{"formula": "BaCaCdS3", "sg": "Cmcm", "xc": "DFT (PBEsol)", "lowest optical phonon at the zone centre (negative if imaginary) [cm⁻¹]": 38.40, "mean electronic relative permittivity": 5.612, "long-wavelength refractive index (mean over directions)": 2.369}
{"formula": "pyrite-type SiO2", "case": "pressurized to 6 GPa", "xc": "r2SCAN+D4", "static dielectric constant": 13.5, "observed": "SiO2 (amorphous, fused quartz) at ambient pressure: static permittivity 3.9 (at 1 MHz)"}